Calculated properties

BiMnCa2O6 (No. 12); DFT (r2SCAN); average nearest-neighbor distance around Ca (CN = 5): 2.402 Å